First-principles data

MgCd3SeTe3 (No. 25)
functional: r2SCAN meta-GGA
remark: without LO-TO splitting
ω_max(Γ): 256 cm⁻¹